Calculated properties

TiCoPtZn (space group I-4m2) was studied in HSE06, where its density of states within about 0.4 eV of the Fermi energy equals 0.266 states/eV per atom and its largest single-site spin moment (m$_{max}$) equals 1.780 μ_B. Within rev-vdW-DF2, MoReS4 (space group P21/m) (at 8 GPa) is found to have a density of states within about 0.4 eV of the Fermi energy of 0.295 states/eV per atom. Within LDA, PdNbSi (space group Pnma) ((001) in-plane biaxial strain of +1%) is found to have a density of states within about 0.4 eV of the Fermi energy of 0.573 states/eV per atom. TaW3Se6Te2 (space group P-6m2) was studied in LDA, where its density of states within about 0.4 eV of the Fermi energy equals 0.259 states/eV per atom. Sn$_5$In$_7$ (space group Pmm2) was studied in HSE06 (remark: doubtful), where its density of states within about 0.4 eV of the Fermi energy equals 0.394 states/eV per atom. Within PBEsol, Nb$_2$Sc$_2$O$_7$ (space group Fd$\bar{3}$m) is found to have a density of states within about 0.4 eV of the Fermi energy of 0.344 states/eV per atom. CoTaTe$_2$ (space group P2$_1$/c) (1.5 GPa) was studied in rev-vdW-DF2, where its density of states within about 0.4 eV of the Fermi energy equals 0.754 states/eV per atom. Within vdW-DF2, Bi$_3$Sn$_2$Au$_6$Sb (space group Amm2) (under uniaxial strain of -1.6% in the [001] direction) is found to have a density of states within about 0.4 eV of the Fermi energy of 0.444 states/eV per atom.